DFT results

Ba₂PdSn(10-1) (space group P2₁/m, no. 11)
functional: r²SCAN
surface energy per unit area: 0.53 J m-2

IrPt₃Si₂(101) (space group I-42d, no. 122)
functional: r²SCAN
surface energy per unit area: 2.10 J m-2

Mg₃SiTe(10-13) (space group P6₃mc, no. 186)
functional: r2SCAN+rVV10
remark: may be polar
surface energy per unit area: 0.67 J m-2

ZnIn2SiP4 (space group I-4), (121) surface
functional: r2SCAN+rVV10
surface energy per unit area: 1.04 J m-2

Be3GePN5 (space group P-4), (210) surface
functional: r²SCAN
remark: may be polar
surface energy per unit area: 2.91 J m-2

C17H23 (space group P-3), (0001) surface
functional: r2SCAN+rVV10
remark: perhaps lowered by a distortion
surface energy per unit area: 0.08 J m-2

Ge₂Ir₂RuTi₂(01-18) (space group R3m, no. 160)
functional: r²SCAN
remark: may be polar
surface energy per unit area: 2.13 J m-2

Al₂AsSb(103) (space group I-42d, no. 122)
functional: r2SCAN+rVV10
surface energy per unit area: 1.01 J m-2

KLaO₄Si(101) (space group Pnma, no. 62)
functional: r²SCAN
surface energy per unit area: 0.79 J m-2

Ca₅S₆Sn(0001) (space group P-3m1, no. 164), another cut
functional: r2SCAN+rVV10
remark: may be polar
surface energy per unit area: 2.04 J m-2

K2ZnH4 (space group Pnma), (010) surface
functional: r²SCAN
surface energy per unit area: 0.29 J m-2

GeSSe(100) (space group I2₁2₁2₁, no. 24)
functional: r2SCAN+rVV10
surface energy per unit area: 0.51 J m-2